Relaxed structures from a DFT study of N on Si's site near the interface of pseudomorphic Si0.75Ge0.25 on Si(001)

They can include metastable forms and reference structures, such as a clean host or a free molecule. Learned potentials proposed many of the starting structures, and made any amorphous part.

A periodic cell (Ge60NSi419, charge -1), relaxed in HSE06:
480
Lattice="12.174 12.174 0 -12.174 12.174 0 0 0 32.9198" pbc="T T T"
Si -0.619 1.854 0.684
Si 3.03 3.028 0.706
Ge -1.837 5.472 0.708
Si 1.823 6.68 0.703
Si -6.71 7.924 0.701
Si 5.46 7.922 0.698
Ge -3.06 9.134 0.708
Ge 9.114 9.133 0.708
Ge 0.624 10.307 0.686
Si -7.91 11.561 0.712
Si 4.264 11.565 0.709
Si -4.266 12.77 0.682
Si 7.908 12.773 0.679
Si -0.615 14.028 0.688
Si 3.034 15.204 0.705
Si -5.501 16.459 0.684
Si 6.674 16.461 0.682
Ge -1.835 17.647 0.71
Si 1.825 18.855 0.705
Ge 0.623 22.479 0.686
Si 6.104 6.109 2.049
Ge 0.01 0.026 2.083
Si -1.207 3.632 2.103
Si 2.404 4.848 2.056
Si -6.068 6.109 2.05
Si -2.424 7.309 2.117
Si 1.23 8.477 2.105
Si -7.319 9.737 2.086
Si 4.853 9.737 2.081
Si -3.706 10.979 2.086
Si 8.468 10.98 2.083
Ge 0.012 12.2 2.086
Si -8.516 13.388 2.077
Si 3.658 13.389 2.077
Ge -4.865 14.617 2.08
Ge 7.308 14.618 2.079
Si -1.205 15.806 2.104
Si 2.405 17.023 2.058
Si -2.423 19.484 2.117
Si 1.23 20.651 2.107
Ge 4.248 5.496 3.437
Si -4.263 6.711 3.436
Ge 4.25 17.671 3.439
Si -4.263 18.885 3.434
Si -3.01 3.029 3.477
Si 0.603 4.275 3.459
Si -0.592 7.893 3.476
Si -9.134 9.136 3.467
Si 3.039 9.136 3.465
Si -5.505 10.354 3.462
Si 6.668 10.354 3.458
Ge -1.869 11.569 3.499
Ge 10.304 11.569 3.497
Si -10.309 12.785 3.467
Si 1.866 12.784 3.468
Si -6.705 13.97 3.461
Si 5.469 13.97 3.461
Si -3.008 15.203 3.478
Si 0.604 16.449 3.461
Si -0.592 20.067 3.477
Si 3.614 7.321 4.842
Si -4.875 8.518 4.791
Si 7.299 8.519 4.787
Si -1.194 9.709 4.831
Si -9.702 10.977 4.827
Si 2.472 10.976 4.826
Si -6.081 12.179 4.842
Si 6.091 12.177 4.84
Si 3.615 19.496 4.845
Si -1.196 21.884 4.829
Ge 1.215 2.436 4.873
Ge -3.637 4.88 4.856
Si 0.01 6.078 4.859
Si -2.448 13.421 4.9
Si 9.722 13.42 4.898
Ge 1.214 14.61 4.874
Ge -7.3 15.801 4.88
Ge 4.873 15.8 4.881
Ge -3.636 17.056 4.855
Si 0.01 18.252 4.859
Si 1.829 6.683 6.23
Ge -6.688 7.889 6.213
Ge 5.486 7.887 6.207
Ge -3.033 9.081 6.207
Ge 0.627 10.37 6.23
Si -7.907 11.621 6.206
Si 4.266 11.618 6.206
Si -4.282 12.82 6.228
Si 7.89 12.816 6.228
Si 1.828 18.857 6.23
Ge -3.034 21.254 6.206
Ge 0.625 22.544 6.228
Si -0.635 1.826 6.276
Si 3.036 3.052 6.293
Si -1.783 5.464 6.256
Si -0.633 14.001 6.282
Si 3.035 15.224 6.294
Si -5.459 16.43 6.268
Si 6.713 16.427 6.27
Si -1.784 17.64 6.257
Si -1.205 3.651 7.645
Si 2.441 4.882 7.633
Si -2.441 7.248 7.623
Si 1.22 8.5 7.591
Ge -7.28 9.796 7.611
Ge 4.892 9.79 7.608
Ge -3.621 10.982 7.62
Ge 8.549 10.978 7.621
Si -8.507 13.404 7.63
Si 3.666 13.4 7.63
Si -4.86 14.62 7.627
Si 7.311 14.614 7.629
Si -1.206 15.828 7.648
Si 2.437 17.054 7.632
Si -6.082 18.232 7.63
Si 6.088 18.227 7.632
Si -2.442 19.424 7.626
Si 1.218 20.675 7.589
Si 0.008 0.032 7.652
Si 0.013 12.205 7.658
Si 0.625 4.268 9.009
Si 4.277 5.453 8.998
Si -4.258 6.649 8.979
Ge -0.609 7.918 9.011
Ge 3.018 9.145 9.015
Si -5.447 10.369 9.015
Si 6.723 10.357 9.014
Si -1.786 11.583 9.038
Si 10.386 11.577 9.036
Si -10.33 12.808 8.998
Si 1.849 12.805 9.009
Si -6.684 14.039 8.99
Si 5.487 14.029 8.993
Si -3.038 15.211 9.008
Si 9.138 15.201 9.003
Si 0.624 16.444 9.012
Si 4.271 17.62 8.998
Si -4.259 18.826 8.984
Ge -0.609 20.092 9.014
Ge 3.016 21.322 9.01
Si 1.266 2.457 10.37
Si -3.671 4.842 10.356
Si 0.042 6.078 10.393
Ge 3.679 7.272 10.428
Ge -4.841 8.508 10.381
Ge 7.333 8.506 10.393
Si -1.205 9.768 10.422
Si -9.786 10.993 10.385
Si 2.4 10.988 10.398
Ge -6.033 12.222 10.396
Ge 6.134 12.203 10.395
Si -2.427 13.397 10.383
Si 9.744 13.386 10.382
Si 1.267 14.633 10.373
Si -7.286 15.833 10.393
Si 4.877 15.821 10.393
Si -3.673 17.026 10.367
Si 0.04 18.253 10.398
Ge 3.671 19.445 10.419
Si -1.208 21.94 10.426
Ge -1.84 5.51 11.743
Ge -0.569 1.793 11.761
Si 3.063 3.07 11.76
Si 1.823 6.675 11.807
Si -6.655 7.875 11.799
Si 5.522 7.874 11.821
Si -3.021 9.169 11.789
Si 9.154 9.163 11.8
Si 0.622 10.347 11.784
Ge -7.935 11.589 11.768
Ge 4.25 11.571 11.797
Si -4.199 12.831 11.818
Si 7.969 12.798 11.811
Ge -0.571 13.984 11.766
Si 3.056 15.235 11.775
Si -5.466 16.444 11.774
Si 6.708 16.427 11.754
Ge -1.841 17.693 11.753
Si 1.821 18.851 11.809
Si 0.622 22.517 11.784
Si -2.459 7.344 13.148
Si 1.259 8.529 13.137
Si -8.54 13.436 13.145
Si 7.334 14.629 13.139
Si 1.253 20.701 13.142
Ge -1.205 3.66 13.189
Si 2.463 4.868 13.164
Si -6.051 6.058 13.153
Ge -7.274 9.718 13.182
Ge 4.927 9.705 13.233
Si -3.628 10.982 13.163
Si 8.554 10.969 13.184
Si 0.024 12.14 13.176
Si 3.624 13.419 13.162
Si -4.814 14.667 13.169
Ge -1.198 15.852 13.203
Si 2.463 17.045 13.168
Si -6.051 18.244 13.191
Si -2.455 19.521 13.169
Si 0.029 24.305 13.183
Si 0.663 4.254 14.539
Si 4.279 5.483 14.542
Si -4.249 6.704 14.53
Ge -0.603 7.952 14.524
Si -1.809 11.569 14.531
Si -10.313 12.757 14.512
Si 1.839 12.754 14.533
Ge -6.676 14.019 14.534
Ge 5.488 14.006 14.544
Si 4.297 17.655 14.52
Ge -0.601 20.124 14.546
Si -3.07 3.071 14.551
Si 3.038 9.108 14.57
Si 6.792 10.336 14.622
Si -5.425 10.365 14.556
Si 10.379 11.539 14.551
Si -3.048 15.308 14.605
Si 0.661 16.459 14.555
Si -4.239 18.888 14.57
Si 3.046 21.284 14.552
Ge 1.245 2.407 15.931
Si -3.652 4.889 15.915
Ge 0.033 6.072 15.941
Si 3.681 7.3 15.923
Si -4.84 8.526 15.903
Si -1.216 9.782 15.934
Si 2.443 10.947 15.913
Si -9.712 10.955 15.885
Si -6.071 12.162 15.926
Si 6.098 12.151 15.942
Ge -2.443 13.412 15.924
Ge 9.732 13.39 15.921
Ge 1.242 14.603 15.929
Si -7.28 15.864 15.937
Si 4.879 15.863 15.933
Si 3.693 19.468 15.89
Si 7.407 8.504 16.007
Si -3.599 17.141 16.011
Ge 0.064 18.273 15.986
Si -1.179 21.948 15.979
Si -0.602 1.798 17.332
Si -1.839 5.454 17.304
Si 1.88 6.706 17.32
Si -6.669 7.925 17.256
Si 5.506 7.924 17.288
Si -3.031 9.131 17.283
Si 0.616 10.37 17.288
Si -7.9 11.556 17.263
Si 4.256 11.566 17.287
Si -4.282 12.778 17.312
Si 7.892 12.764 17.317
Si -0.608 14.02 17.326
Si -9.082 15.227 17.311
Si 3.074 15.259 17.317
Si 6.706 16.449 17.288
Si -5.457 16.466 17.299
Si 1.916 18.966 17.317
Si 0.699 22.489 17.281
Si -1.776 17.757 17.446
Si -2.918 21.258 17.428
Si -6.09 6.099 18.64
Si -2.433 7.298 18.645
Si 1.222 8.537 18.649
Si -7.275 9.742 18.627
Si -8.512 13.374 18.644
Si 3.658 13.409 18.646
Si 7.303 14.608 18.648
Si 2.423 17.1 18.645
Si 0.015 24.285 18.638
Si -1.22 3.63 18.663
Si 2.449 4.867 18.669
Si 6.091 6.102 18.663
Si 4.867 9.742 18.65
Si 8.518 10.939 18.663
Si -3.64 10.953 18.653
Si 0.007 12.191 18.661
Si -4.876 14.62 18.655
Si -1.228 15.84 18.673
Si 1.161 20.685 18.688
Si -2.263 19.54 19.014
Si -9.131 9.132 19.91
Si 0.609 4.252 20.012
Si 4.264 5.49 20.028
Si -4.258 6.673 20.004
Si -0.608 7.91 20.003
Si 3.032 9.163 20.015
Si -5.462 10.339 19.998
Si 6.688 10.334 20.023
Si 10.397 11.373 19.998
Si -1.82 11.57 20.011
Si -10.349 12.758 19.999
Si 1.81 12.865 20.011
Si -6.7 13.995 20.012
Si 5.478 14.005 20.013
Si 9.145 15.139 20.016
Si -3.06 15.227 20.026
Si 0.539 16.623 20
Si 4.252 17.672 20.008
Si -4.273 18.874 20.047
N -1.22 19.885 20.463
Si -0.272 18.542 21.24
Si -1.271 21.528 21.241
Si -9.744 10.906 21.327
Si 9.766 13.261 21.348
Si 1.168 14.733 21.348
Si 3.615 19.517 21.328
Si 1.207 2.41 21.356
Si -3.651 4.823 21.356
Si -0.01 6.079 21.364
Si 3.624 7.32 21.374
Si -4.881 8.504 21.361
Si 7.257 8.508 21.402
Si -1.227 9.735 21.364
Si 2.414 11.008 21.363
Si -6.095 12.157 21.362
Si 6.079 12.171 21.367
Si -2.45 13.392 21.37
Si -7.325 15.818 21.375
Si 4.856 15.838 21.359
Si -3.701 17.036 21.397
Si 1.698 18.945 22.595
Si 0.55 22.388 22.593
Si -0.621 1.785 22.707
Si 3.02 3.031 22.723
Si -1.837 5.458 22.718
Si 1.806 6.694 22.729
Si -6.727 7.908 22.706
Si 5.435 7.913 22.749
Si -3.057 9.119 22.721
Si 9.099 9.098 22.735
Si 0.597 10.357 22.721
Si -7.938 11.546 22.706
Si 4.244 11.581 22.726
Si -4.276 12.772 22.727
Si 7.913 12.758 22.72
Si -0.622 14.023 22.716
Si 3.014 15.248 22.709
Si -5.515 16.417 22.748
Si 6.686 16.427 22.719
Si -1.871 17.663 22.731
Si 2.349 17.102 23.994
Si -0.037 24.252 23.994
Si -1.231 3.622 24.068
Si 2.415 4.86 24.082
Si 6.056 6.08 24.098
Si -2.45 7.288 24.076
Si 1.199 8.526 24.082
Si -7.316 9.733 24.074
Si 4.839 9.749 24.092
Si -3.663 10.947 24.084
Si 8.506 10.937 24.084
Si -0.013 12.188 24.073
Si -8.543 13.369 24.07
Si 3.626 13.414 24.071
Si -4.894 14.591 24.093
Si 7.298 14.596 24.069
Si -1.243 15.835 24.08
Si 6.064 18.261 24.066
Si -2.486 19.462 24.111
Si 1.199 20.692 24.076
Si 0.588 4.243 25.434
Si -4.282 6.687 25.433
Si -0.628 7.906 25.439
Si 3.019 9.133 25.45
Si -5.493 10.339 25.44
Si 6.674 10.341 25.444
Si 10.337 11.547 25.427
Si -1.837 11.569 25.439
Si -10.39 12.73 25.388
Si 1.81 12.791 25.438
Si -6.724 13.981 25.443
Si 5.461 14.002 25.426
Si -3.067 15.215 25.443
Si 9.117 15.205 25.435
Si 0.587 16.448 25.424
Si 4.2 17.669 25.384
Si -0.634 20.08 25.436
Si 3.029 21.3 25.43
Si 4.234 5.468 25.45
Si -4.298 18.858 25.47
Si 1.193 2.397 26.768
Si -3.672 4.86 26.792
Si -0.019 6.075 26.796
Si 3.63 7.301 26.802
Si -4.881 8.514 26.797
Si 7.278 8.519 26.814
Si -1.23 9.738 26.798
Si -9.757 10.947 26.79
Si 2.416 10.964 26.802
Si -6.105 12.162 26.804
Si 6.066 12.174 26.794
Si -2.45 13.392 26.804
Si 9.731 13.378 26.791
Si 1.203 14.623 26.79
Si -7.326 15.81 26.801
Si 4.832 15.841 26.76
Si -3.68 17.029 26.816
Si -0.021 18.261 26.8
Si 3.633 19.475 26.786
Si -1.234 21.904 26.8
Si 3.017 3.019 28.144
Si -6.712 7.902 28.148
Si 6.661 16.434 28.138
Si -0.621 1.818 28.156
Si -1.847 5.468 28.156
Si 1.806 6.689 28.159
Si 5.455 7.906 28.165
Si -3.057 9.129 28.159
Si 9.113 9.129 28.164
Si 0.595 10.348 28.161
Si -7.935 11.557 28.16
Si 4.245 11.566 28.162
Si -4.279 12.778 28.162
Si 7.896 12.777 28.151
Si -0.619 14.007 28.159
Si 3.032 15.221 28.15
Si -5.505 16.418 28.171
Si -1.846 17.644 28.163
Si 1.812 18.869 28.155
Si 0.596 22.515 28.156
Si -1.23 3.646 29.521
Si 2.419 4.856 29.508
Si 6.062 6.077 29.523
Si -2.451 7.297 29.514
Si 1.207 8.52 29.52
Si -7.316 9.727 29.51
Si 4.856 9.735 29.518
Si -3.664 10.956 29.523
Si 8.507 10.959 29.522
Si -0.007 12.178 29.517
Si 12.167 12.169 29.517
Si -8.536 13.385 29.523
Si 3.641 13.398 29.519
Si -4.889 14.597 29.531
Si 7.28 14.607 29.506
Si -1.229 15.826 29.532
Si 2.426 17.046 29.515
Si 6.066 18.254 29.513
Si -2.454 19.472 29.519
Si 1.21 20.694 29.52
Si 0.602 4.258 30.88
Si 4.238 5.468 30.886
Si -4.283 6.692 30.871
Si -0.622 7.904 30.869
Si 3.04 9.122 30.883
Si -5.496 10.344 30.877
Si 6.679 10.347 30.88
Si -1.832 11.573 30.877
Si 10.34 11.571 30.876
Si -10.358 12.777 30.886
Si 1.819 12.784 30.883
Si -6.714 13.993 30.896
Si 5.465 14 30.888
Si -3.06 15.209 30.887
Si 9.108 15.211 30.872
Si 0.608 16.437 30.883
Si 4.246 17.651 30.888
Si -4.285 18.866 30.876
Si -0.621 20.078 30.869
Si 3.043 21.294 30.881
Si 1.212 2.434 32.246
Si -3.687 4.864 32.225
Si 0.012 6.094 32.236
Si -4.908 8.512 32.232
Si 7.265 8.513 32.234
Si -1.228 9.734 32.211
Si -9.706 10.956 32.233
Si 2.466 10.961 32.232
Si 6.078 12.171 32.249
Si 9.732 13.393 32.246
Si 1.214 14.611 32.248
Si -3.687 17.038 32.232
Si 0.014 18.27 32.239
Si -1.229 21.908 32.212
Si 3.639 7.298 32.256
Si -6.096 12.165 32.252
Si -2.438 13.39 32.254
Si -7.327 15.822 32.258
Si 4.85 15.826 32.254
Si 3.643 19.475 32.26
